First-principles data

r²SCAN+rVV10 run on yttrium indium oxide Y3InO6 (space group R-3, #148) finished: shear modulus = 61 GPa, Young's modulus = 162 GPa
r2SCAN meta-GGA run on wurtzite ZnS (10-10) (space group P6_3mc, #186) (remark: on (10−10), next to S and Zn) finished: barrier to splitting gaseous H2 in r2SCAN = 1.275 eV, barrier to splitting adsorbed H2 in r2SCAN = 1.34 eV, transition-state energy for splitting H2 in r2SCAN = 1.28 eV, energy of H2's fragments side by side in r2SCAN = 0.98 eV